massicot (PbO) (-0.5% equibiaxial strain in (100)) was studied in DFT (LDA), where its lowest optical phonon at the zone centre (negative if imaginary) equals 58.80 cm⁻¹. Within MACE-MPA-0 (machine-learned potential), Cu$_3$Zr$_2$TiN$_6$ [C2/m] (remark: without LO-TO splitting) is found to have a highest zone-center phonon of 624 cm⁻¹. Al3InAsSb3 [Cm] was studied in EV93, where its hole mass (harmonic mean over directions) equals 0.188 m_e. Within DFT-HSE06, MoPt$_2$Co [P4/mmm] (remark: doubtful: differences from other cells or methods may come from unequal k-meshes, smearings or other settings) is found to have an elastic constant C44 of 117.1 GPa.